Computed values

Q: What does DFT (r2SCAN) give for Au5Ba4Ge3 [Cm, #8]?
A: The calculated E_g is 0.00 eV.

Task: estimate the hybrid DFT (HSE06) result for Hf2WO12P2 [Pbcn, #60].
Answer: calculated E_g 5.45 eV

Task: estimate the DFT (r2SCAN) result for TiZr12Mg3 [P4/mmm, #123].
Answer: calculated E_g 0.00 eV

Task: estimate the hybrid DFT (HSE06) result for RhLa6O12 [R-3, #148].
Answer: calculated E_g 1.48 eV

Task: estimate the hybrid DFT (HSE06) result for BiYOS2 [P4/nmm, #129].
Answer: calculated E_g 1.10 eV

Q: What does hybrid DFT (HSE06) give for Cd2CaKF8 [Pmmm, #47]?
A: The calculated E_g is 2.53 eV.

Task: estimate the hybrid DFT (HSE06) result for Sn3FeCu2S8 [R-3m, #166].
Answer: calculated E_g 1.13 eV

Q: What does hybrid DFT (HSE06) give for K4RbCs3Cl8 [R-3m, #166]?
A: The calculated E_g is 6.32 eV.

Q: What does hybrid DFT (HSE06) give for NaEuAlH6 [F-43m]?
A: The calculated E_g is 2.01 eV.

Q: What does hybrid DFT (HSE06) give for Tl2FrCl3 [I4/mmm, #139]?
A: The calculated E_g is 3.98 eV.

Q: What does hybrid DFT (HSE06) give for C6H18FeHgN4Sb2Se5 [P-1, #2]?
A: The calculated E_g is 2.19 eV.

Experiment gives TaON (P21/c) a band gap of 2.5 eV.
Q: What does hybrid DFT (HSE06) give for TaON [I41md]?
A: The calculated E_g is 2.64 eV.